Computed values

crystal & space group & functional & remark & E_f [eV atom⁻¹] & experiment \\
\hline
corundum-type In2O3 & R-3c & r²SCAN & - & -1.86 & formation enthalpy = -925.92 kJ/mol (α, 298 K) \\
Fe3NiSb3As5 & Pm & PET-OMat-S (machine-learned potential) & - & -0.13 & - \\
millerite (NiS) & R3m & PBEsol & - & -0.47 & formation enthalpy = -84.9 kJ/mol (millerite, 298 K) \\
SrZn2Sb2 & P-3m1 & AM05 & doubtful: it includes the strain energy of another functional's geometry & -0.37 & - \\
SnGeSi4 & P-1 & PBE & doubtful: it includes the strain energy of another functional's geometry & 0.07 & - \\
Ga3As2Sb & Imm2 & revTPSS & doubtful: it includes the strain energy of another functional's geometry & -0.22 & - \\
PdPtGe & Pm & PBEsol & - & -0.50 & - \\
ScInGa2O6 & P-3m1 & PBEsol & - & -2.30 & - \\